Q: What does HSE06 give for La4Ti5TcO18 (space group P-3)?
A: The site magnetic moment (max.) is 1.65 μ_B and the magnetic polarization J is 0.00 T.

Q: What does r2SCAN+U give for LaCo2AlO5 (space group P1)?
A: The site magnetic moment (max.) is 2.60 μ_B, the magnetic polarization J is 0.09 T and the energetic preference for ferromagnetism over the lowest-lying alternative ordering is -45 meV per magnetic atom.

Task: estimate the HSE06 result for ErNi2ScO5 (space group P-1) (remark: 4f moments left out).
Answer: site magnetic moment (max.) 1.69 μ_B, magnetic polarization J 0.00 T and energetic preference for ferromagnetism over the lowest-lying alternative ordering -45 meV per magnetic atom

Task: estimate the r2SCAN result for Zn3InSi (space group P4/mmm).
Answer: magnetization M 0.00 μ_B/atom